First-principles data

1. CoAl₂ [P3̄m1], (112̄0) slab, 5.5 Å thick film: DFT (PBEsol) work function 4.28 eV
2. PdSeS [P2₁/c], (010) slab, 8.5 Å thick film: DFT (PBEsol) work function 4.80 eV
3. PdTeSe [P2₁/c], (010) slab, 6.4 Å thick film: DFT (PBE) work function 4.96 eV
4. ScNbGa₂Sb₂ [Amm2], (010) slab, 7.9 Å thick film: DFT (PBE) work function 4.31 eV
5. ScAg₂, film, in (100) orientation,, ~7 Å thick, outermost Ag replaced by Hg: DFT (PBEsol) work function 4.03 eV
6. ReMoO₆, 2D sheet: RPBE (remark: doubtful) work function 6.29 eV
7. ordered W₀.₅Mo₀.₅Si₂ [P4/mmm], (110) slab, 4.5 Å thick film: optB88-vdW work function 4.59 eV
8. HfMoN₂ [P6̄m2], (112̄0) slab, 8.9 Å thick film: DFT (PBE) work function 3.86 eV
9. TaCrC₂ [P6̄m2], (112̄0) slab, 7.2 Å thick film: DFT (PBE) (remark: doubtful) work function 3.57 eV
10. TiMoN₂ [P3̄m1], (101̄0) slab, 9.9 Å thick film: DFT (PBE) work function 4.15 eV
11. Re₂Cr [P3̄m1], (0001) slab, 13.1 Å thick film: DFT (PBE) (remark: doubtful) work function 5.02 eV
12. Ti2C [Fd-3m], (001) surface, 6.4 Å film: DFT (PBEsol) work function 3.88 eV
13. SnReS4, sheet: DFT (PBE) (remark: doubtful) work function 5.53 eV
14. PtNiAl₃ [P3m1], (112̄0) slab, 8.2 Å thick film: r²SCAN+rVV10 work function 4.86 eV
15. Au₄Al [R3̄m], (101̄1) slab, 7.7 Å thick film: DFT (PBEsol) work function 4.87 eV
16. ZrS2, neutral Zr vacancy in a sheet, 36-atom cell: DFT-LDA work function 6.70 eV
17. 1T-TiSSe, 2D sheet, number of layers: 2: DFT-LDA (remark: doubtful) work function 5.70 eV
18. Ti₂VC₃ [Immm], (001) slab, 4.5 Å thick film: r2SCAN meta-GGA work function 3.75 eV
19. Hf₂ZrTi₂N₅ [Imm2], (010) slab, 6.6 Å thick film: DFT (PBEsol) work function 2.41 eV
20. rock-salt titanium mononitride [Fm3̄m], (110) slab, 6.0 Å thick film: DFT (PBE) work function 3.28 eV [experiment: TiN (Fm-3m): work function = 4.7 eV]
21. B20 manganese monosilicide [P2₁3], (001) slab, 9.0 Å thick film: DFT (PBE) work function 4.26 eV
22. anti-K2NiF4-type Ca₄P₂O, (100) slab, 6.7 Å thick film: PBE+D4 work function 3.09 eV
23. C40 chromium disilicide [P6₂22], (0001) slab, 10.5 Å thick film: r2SCAN meta-GGA (remark: doubtful) work function 4.20 eV [experiment: CrSi2 (P6222): work function = 3.7 eV]
24. Mg3Cd [Pm-3m], (111) surface, 5.1 Å film: DFT (PBEsol) work function 3.91 eV
25. ordered TaAs₀.₅P₀.₅ [Imm2], (010) slab, 10.1 Å thick film: optB88-vdW work function 4.88 eV
26. iridium, film, in (001) orientation,, with a thickness of about 10 Å: vdW-DF work function 5.12 eV
27. CdSe, (110) film, about 8 Å thick, with Te for the outermost Se: PBE+SOC work function 4.48 eV
28. IrCoAl₂, film, in (110) orientation,, ~8 Å thick, outermost Al replaced by Ni: DFT (PBEsol) work function 5.15 eV
29. GeSiC2 [R3m], (11-20) surface, 7.9 Å film: DFT (PBEsol) work function 4.70 eV
30. ordered TiSi₀.₅Ge₁.₅ [C2], (100) slab, 4.3 Å thick film: DFT (PBE) work function 4.30 eV
31. TaW [Cmme], (010) slab, 6.9 Å thick film: DFT (PBEsol) work function 4.92 eV
32. MoAlSi [P3212], (0001) surface, 11.0 Å film: DFT-LDA work function 4.34 eV